Computed values

PBEsol predicts that a V$_\text{N}^{0}$ center in trigonal Hf$_4$Al$_2$CN (P$\bar{3}$m1) (supercell of 32 atoms) has a near-Fermi-level density of states (DOS, window half-width ≈ 0.4 eV) of 0.440 states/eV per atom.